Calculated properties

ZrSn3O8 (space group No. 121) / rigid-ion Morse (force field) (remark: doubtful: the cell and its end members may not have kept one structure) / energy of mixing from SnO2 and ZrO2 in the P42/nmc structure 21.01 meV/atom